{"formula": "aqueous-phase scission of the Si-O linkage by H2SO4 in the Si(CH3)(OH)2-OSiH3 cluster representing a low-κ SiCOH dielectric", "case": "extra explicit H2O: 3, etchant: 1 mol/L, preassociated, mechanism: associative", "xc": "B3LYP-D4/C-PCM", "remark": "this method missed its lab check", "free energy difference at 25 °C between the two points that fix the ωB97M-V barrier (upper minus lower) [kJ mol⁻¹]": 79.2}
{"formula": "pristine Cu(111) compared to a-SiO2 with a surface OH density of 4.1 per nm²", "case": "initial uptake of HfCl4 after the inhibitor benzotriazole (100 Pa; a layer with a one-molecule gap in each cell wherever it stays), precursor supplied at 10 Pa", "xc": "transition-state theory on r2SCAN+rVV10 (no better than guessing on published processes)", "remark": "this method missed its lab check on sticking probabilities; first steps on ideal surfaces, not a film's selectivity; one patch of a glass that a learned potential made; the limits are for a further step that takes 1 s or no time; the slab has a lower form; this approach missed its lab check on selectivity; uptake on Cu(111) may be too high; uptake on SiO2 may be too low", "lower bound on the orders of magnitude by which uptake is faster on Cu(111) than on SiO2 at 250 °C": -13.1, "lower bound on the orders of magnitude by which uptake is faster on Cu(111) than on SiO2 at 350 °C": -11.5, "upper limit of log10 of the uptake rate on Cu(111) over that on SiO2 at 250 °C": 1.7, "upper limit of log10 of the uptake rate on Cu(111) over that on SiO2 at 350 °C": 0.9}
{"formula": "α-cristobalite SiO2(101) with 4.9 single silanols per nm²", "case": "reaction O-Hf(NEt2)3* + H2O + H2O → O-Hf(NEt2)2(OH)* + HNEt2 + H2O (co-reactant's ligand exchange; following O-H* + Hf(NEt2)4 → O-Hf(NEt2)3* + HNEt2; the grafted Hf is bonded to one O and one OH of the surface), 1.63 nm² cell", "xc": "HSE06-D3(BJ)//r2SCAN+rVV10", "remark": "not checked against measurements; other bonds change too", "net reaction energy including product desorption, from separated reactants to separated products [eV]": -1.26, "energy change from separated reactants to products still adsorbed on the surface [eV]": -1.97, "total desorption energy of the two gaseous products [eV]": 0.72}
{"formula": "amorphous 1:1:4 indium-gallium-zinc oxide", "case": "O atom (bonded to 1 Ga and 3 Zn; 3.02 Å from the defect) at an O vacancy (charge +2; the missing O was bonded to 1 In, 1 Ga and 1 Zn; nearest metals Ga at 1.9 Å, In at 2.1 Å, Zn at 2.3 Å, Zn at 3.2 Å and Zn at 3.3 Å)", "xc": "r²SCAN", "remark": "not checked against measurements; a learned potential made the glass; includes a lasting rearrangement of the glass; without the cell's charged background, about 0.2 eV higher per unit of positive charge; with the core hole its sign may differ", "initial-state O 1s core-level shift (CLS) from the mean O binding energy in the defect-free film [eV]": 0.83, "initial-state O 1s core-level shift (CLS) from the same atom's binding energy in the pristine structure [eV]": 0.20}
{"formula": "dissociative electron capture by gaseous GeH3F to give GeH2F + H⁻", "xc": "B2GP-PLYP-D3(BJ)//ωB97X-D3(BJ)", "remark": "not checked against measurements", "thermochemical threshold at 0 K [eV]": 3.01}
{"formula": "reaction [Fe(H2O)6]³⁺ + C6H4O2²⁻ ⇌ [Fe(C6H4O2)(H2O)4]⁺ + 2 H2O in aqueous solution", "case": "ligand, in any protonation state: catecholate", "xc": "ωB97M-V/SMD//B3LYP-D4 with no outer waters", "remark": "this method missed its lab check; the method's mean absolute error on like measurements is 8.1 log units; a ligand is largely a radical, so the oxidation state is only formal", "log10 K_assoc at T = 25 °C": 52.9, "standard-state reaction Gibbs free energy (25 °C) [kJ mol⁻¹]": -302.1}
{"formula": "H interstitial in amorphous In-Ga-Zn-O (In:Ga:Zn = 4:2:3)", "case": "two H–Zn bonds (1.59 Å, 1.75 Å), first O neighbour of H at 2.41 Å, defect in the -1 charge state", "xc": "r²SCAN", "remark": "a learned potential made the glass; this method's wavenumbers just missed their lab check", "frequency of the highest harmonic H mode [cm-1]": 1678, "q_Bader(H) [e]": -0.39}
{"formula": "β-silicon nitride", "sg": "P6_3/m", "case": "pair made of interstitial O and a Mg-on-Si substitution, net charge -2 e", "xc": "r²SCAN", "Q_N (Bader, single atom at r = 1.5 Å from the defect centre) [e]": -1.56, "2-atom average of the N net atomic charge (Bader) at 2.2 Å from the defect center [e]": -2.27, "2-atom average of the Si net atomic charge (Bader) at 2.7 Å from the defect center [e]": 3.08, "Q_N (Bader, single atom at r = 2.9 Å from the defect centre) [e]": -2.27, "2-atom average of the Si net atomic charge (Bader) at 3.0 Å from the defect center [e]": 3.08, "2-atom average of the Si net atomic charge (Bader) at 3.1 Å from the defect center [e]": 3.08}
{"formula": "gas-phase reaction P(CH3)3 → P(CH3)2 + CH3", "xc": "a collision-limit estimate on ωB97M(2)//PBE0-D3(BJ) with Lindemann falloff", "remark": "not checked against measurements", "log10 of an upper bound on the rate constant in s⁻¹ at 300 °C, in 100 Pa of N2": -9.7}
{"formula": "gas-phase ion-pair formation e⁻ + SiI(NMe2)2 → SiI(NMe2)⁺ + NMe2⁻ + e⁻", "xc": "ωB97M-V//ωB97X-D3(BJ)", "remark": "not checked against measurements", "thermochemical threshold at 0 K [eV]": 9.73}
{"formula": "O vacancy with two H inside, in amorphous InGaZnO (cation ratio In:Ga:Zn = 3:2:1)", "case": "per-site values, averaged", "xc": "HISS", "remark": "a learned potential made the glass; not checked against measurements; in r2SCAN it would probably ionise first at some sites", "easiest single-hop barrier for hydrogen migration among the metal cations, charge state 0 [eV]": 0.76, "lowest one-step barrier height ΔE‡ from a pair of M–H species to M–H plus hydroxyl (q = 0) [eV]": 1.51}
{"formula": "rutile TiO2", "case": "(101) film strained 25% of the way to the lattice of MoO2, space group P1, the ideal rutile cell's axes, single domain at 0 K and fixed strain", "xc": "r2SCAN+rVV10 with PBEsol's Born charges and ε∞", "remark": "this method missed its lab check; its symmetry isn't settled; undoped rutile TiO2 comes out much too soft", "mean static relative permittivity": 336, "static dielectric constant perpendicular to the film": 346, "static ε_r (E ∥ a)": 238, "static relative permittivity along the b axis": 277, "static ε_r along c": 493}